According to rev-vdW-DF2, the band of the Si-O stretch of O bonded to Mo and Si (mixed with the Mo-O stretch of O bonded to Mo and Si; one mode per cell) at the reacting site after the step O-MoCl4* + NH3 → O-MoCl3(NH2)* + HCl (earlier: MoCl5 binds at O-H and loses Cl as HCl) on low-cristobalite SiO2(101) (single-silanol coverage: 4.9 nm⁻²) (1.6 nm² cell) (remark: the product may have lower forms) has a mean bond length ⟨r⟩ of the stretching bonds of 1.673 Å.